We ran r2SCAN+rVV10 on C16H21AlClN (space group No. 2) and found that its effective mass mn* for electrons 8° away from [10−1] is 4.1 m_e, its effective electron mass at 14° to the b* axis is 5.0 m_e and its effective mass mn* for electrons 14° away from [101] is 7.8 m_e. When AgC3N2H6S (space group No. 2) is calculated with r2SCAN+rVV10, the me* at 19° from the (100) plane normal is 0.67 m_e, the conduction-band effective mass at 7° from the c axis is 1.2 m_e and the effective electron mass at 22° to the b* axis is 3.7 m_e. We ran r2SCAN+U+rVV10 on TlMnSnBr5 (space group C2/c) and found that its electron effective mass along [010] is 0.84 m_e, its me* at 15° from the (100) plane normal is 0.86 m_e and its conduction-band effective mass at 15° from the c axis is 2.5 m_e. When CeCu2P2 (space group No. 164) is calculated with DFT-r2SCAN, the me* (∥ ab) is 10 m_e and the electron mass parallel to the c-axis is 3.3 m_e. When K2ZnSiSe4 (space group Fddd) is calculated with r2SCAN+rVV10, the conduction-band effective mass along a is 0.45 m_e, the electron effective mass along [010] is 0.82 m_e and the electron mass parallel to the c-axis is 0.89 m_e. When KGdBeS3 (space group No. 63) is calculated with DFT-r2SCAN, the conduction-band effective mass along a is 0.71 m_e, the electron effective mass along [010] is 1.2 m_e and the electron mass parallel to the c-axis is 1.4 m_e. When ZnIn2Se4 (space group P-42m) is calculated with r2SCAN+rVV10, the me* (∥ ab) is 0.15 m_e and the electron mass parallel to the c-axis is 0.18 m_e. When Ca4Al2Si2O11 (space group C2) is calculated with DFT-r2SCAN, the me* at 2° from a is 0.47 m_e, the electron effective mass along [010] is 0.48 m_e and the me* (2° from c*) is 0.68 m_e. We ran r2SCAN+rVV10 on CsTl2SrCl5 (space group Immm) and found that its conduction-band effective mass along a is 1.3 m_e, its electron mass parallel to the c-axis is 1.9 m_e and its electron effective mass along [010] is 6.0 m_e. When FeTa2S6 (space group No. 8) is calculated with r2SCAN+rVV10, the conduction-band effective mass along a is 1.2 m_e, the electron effective mass along [010] is 1.9 m_e and the effective electron mass along c* is 4.3 m_e. When Pb2Cu3O2(NO3)2(SeO3)2 (space group No. 36) is calculated with r2SCAN+rVV10, the electron effective mass along [010] is 1.1 m_e and the conduction-band effective mass along a is 3.1 m_e. When Bi4MnS7 (space group No. 12) is calculated with DFT-r2SCAN, the electron effective mass along [010] is 0.15 m_e, the conduction-band effective mass along a is 0.26 m_e and the effective electron mass along c* is 1.2 m_e.